LaInZnTeSe₂ (space group #6); HSE06; isotropic aggregate V_S 1.542 km s⁻¹; θ_D from the mean sound velocity 158.9 K